Simulation summary

When the N_O defect in melt-quenched amorphous InGaZnO4 (quench rate: 270 K/ps) (O position, pre-defect bond distances (Å): 1.83 (Ga), 2.02 (Zn), 2.14 (In), 2.21 (In)) is calculated with HSE06 (relaxed in HSE06) (remark: a learned potential made the glass; not checked against measurements, and a related check on crystals missed; the RPA puts such levels lower in energy; one site in one model), the (+/-) CTL below the CBM is 1.24 eV.

When gaseous Ti(C5Me5)(OMe)2⁺ (singlet, cation of: dimethoxo(pentamethylcyclopentadienyl)titanium) is calculated with ωB97X-D3(BJ), the minimum center–ligand bond length r(Ti–C) is 2.274 Å, the center-to-ligand d_max(Ti–C) is 2.312 Å, the distance from central Ti to ligand O is 1.755 Å, the C5Me5-Ti-O angle is 123 degrees and the oxygen–titanium–oxygen angle is 114 °.

When aluminum diffusion via vacancies in AlNi [Pm-3m] (native-atom diffusion, not impurity diffusion) is calculated with PBEsol on r2SCAN geometries (remark: not checked against measurements; an upper bound; activation energies built on it missed their lab check), the migration energy for three-dimensional diffusion is 1.95 eV.

We ran transition-state theory on r2SCAN+rVV10 on the reaction O-H* + Hf(NMe2)4 → O-Hf(NMe2)3* + HNMe2 (Hf(NMe2)4 = tetrakis(dimethylamido)hafnium) at a full inhibitor layer of pyrrole (bound by pyrrole + OH* → C4H4N* + H2O; 3.3 per nm²), less one molecule per cell, on amorphous HfO2 with 6.7 OH per nm² (1.19 nm² cell, gas at 10 Pa) (remark: not checked against measurements; one patch of a glass that a learned potential made; with estimated vibrations) and found that its −k_B d ln k_des/d(1/T) of the gaseous product at 250 °C is 1.24 eV, its log10 of the pre-exponential of the product desorption step in s⁻¹ at 250 °C is 19.2 and its log10 of the rate coefficient for desorption of the gaseous product in s⁻¹ at 250 °C is 7.3.

When the reaction N-H* + GaMe3 → N-GaMe2* + CH4 (first ligand exchange) on β-Si3N4(0001) substrate with reactive-site densities of 6.0 NH2/nm² and 6.0 NH/nm² (periodic surface cell, 1.50 nm²) is calculated with transition-state theory on ωB97M-V//r2SCAN+rVV10 (remark: r2SCAN+rVV10 missed its lab check on barriers), the log10(rate/s⁻¹) per free site from the gas at 1 Torr, 100 °C is -7.4, the log10(rate/s⁻¹) per free site from the gas at 1 Torr, 200 °C is -6.1, the log10(rate/s⁻¹) per free site from the gas at 1 Torr, 300 °C is -5.1, the log10(rate/s⁻¹) per free site from the gas at 1 Torr, 400 °C is -4.5, the log10 of the surface reaction rate constant in s⁻¹, starting from the adsorbed state, at 100 °C is -7.0 and the log10 of the surface reaction rate constant in s⁻¹, starting from the adsorbed state, at 200 °C is -2.8.

We ran r2SCAN+rVV10 on monoclinic (P21/c) ZrO2 where La occupies 6.25% of the cation sites and H occupies 3.12% of the anion sites (zero stress, one Zr30La2O62H2 special quasirandom structure (SQS)) and found that its ECN of La is 6.6, its average bond length l_av of La is 2.340 Å, its ECN of Zr is 6.7, its average bond length l_av of Zr is 2.142 Å, its ECN of O is 3.4 and its average bond length l_av of O is 2.150 Å.

When the reaction Ru(tmm)(CO)3* → Ru(CH2C(CH)CH2)(CO)3* + H* on Ru(0001) (tmm: trimethylenemethane) is calculated with harmonic transition-state theory on r2SCAN+rVV10//rev-vdW-DF2 (remark: the same calculation in rev-vdW-DF2 missed its lab check on barriers; a ligand is bound by another atom than usual), the common logarithm of the rate constant of the back reaction in s⁻¹ per site, at 300 °C and unit coverages is 0.9.

We ran ωB97X-D3(BJ) on gaseous YOCl (name: chlorooxoyttrium) and found that its zero-point energy is 0.084 eV.

When PbCdLi2 [F-43m] (r2SCAN lattice parameters and atomic positions) is calculated with r2SCAN (remark: the lattice has imaginary phonons at 295 K in one or more functionals), the ballistic conductance per unit area across the (001) plane is 0.149 ×10¹⁵ S/m², the ballistic conductance per unit area across the (110) plane is 0.143 ×10¹⁵ S/m² and the ballistic conductance per unit area across the (111) plane is 0.141 ×10¹⁵ S/m².

When AlNi4Zr5 [P4/m] (r2SCAN lattice parameters and atomic positions) is calculated with LAK, the ⟨v_F⟩ is 2.99 ×10⁵ m/s.

When an isolated pair of neutral Ni and Rh atoms (lowest electronic state found, relative to the separate atoms) is calculated with scalar-relativistic LDA (remark: not checked against measurements), the pair interaction energy at an interatomic distance of 1.3 Å is 22.09 eV, the pair interaction energy at an interatomic distance of 1.4 Å is 11.45 eV, the pair interaction energy at an interatomic distance of 1.5 Å is 4.830 eV, the pair interaction energy at an interatomic distance of 1.6 Å is 0.667 eV, the pair interaction energy at an interatomic distance of 1.8 Å is -3.232 eV and the pair interaction energy at an interatomic distance of 2 Å is -4.265 eV.

When an isolated pair of neutral Na and W atoms (lowest electronic state found, relative to the separate atoms) is calculated with scalar-relativistic CCSD(T) (remark: not checked against measurements), the pair interaction energy at an interatomic distance of 0.7 Å is 367.1 eV and the pair interaction energy at an interatomic distance of 0.8 Å is 223.3 eV.

When the substitutional-interstitial Co-O pair (Co on the Al site) in Al [Fm-3m] (supercell with 108 lattice sites) is calculated with RPBE on rescaled r2SCAN geometries (remark: not checked against measurements; takes r2SCAN's k-mesh correction, which is too large for this functional; too high if the lone guest has a lower state with a moment; may not be converged with the k-mesh), the binding energy E_b in the most energetically favorable arrangement identified (positive values indicate attraction) is 0.045 eV.

We ran r2SCAN+rVV10 on the reaction Si-H + CH3OH → Si-OCH3 + H2 of one molecule with one Si-H bond in amorphous SiN:H network in which H makes up 20% of the atoms (Si44N62H26 cell) (at one 1.48 Å bond picked as typical, with the attacked Si bonded to 1 H and 3 N, and the leaving H to 1 Si, with the molecule beside it, before it reacts) (remark: the glass is a bond-switching model) and found that its net atomic charge on the attacked Si (Bader) is 2.97 e, its partial charge (Bader) on the leaving H is -0.68 e, its Bader effective charge of the O atom originating from the molecule is -1.19 e and its partial charge (Bader) on the transferred H is 0.61 e.

We ran LAK on Ni2BaGe2 [I4/mmm] (r2SCAN lattice parameters and atomic positions) and found that its ballistic conductance per unit area across the (001) plane is 0.260 ×10¹⁵ S/m², its ballistic conductance per unit area across the (100) plane is 0.642 ×10¹⁵ S/m², its ballistic conductance per unit area across the (110) plane is 0.593 ×10¹⁵ S/m², its ballistic conductance per unit area across the (101) plane is 0.638 ×10¹⁵ S/m² and its ballistic conductance per unit area across the (111) plane is 0.595 ×10¹⁵ S/m².

When the reaction Sn* + 4 F* + 3 HCl(g) → Sn vacancy + SnFCl3(g) + 3 HF(g) at a top Sn atom (originally bonded to 5 O and 1 F) on rutile-structured SnO2(110) after surface fluorination to 9.3 F/nm² (1.29 nm^2 surface supercell) is calculated with r2SCAN+rVV10 (remark: this method missed its lab check on which materials etch; sensitive to the slab's thickness), the overall reaction energy per atom removed is 4.82 eV.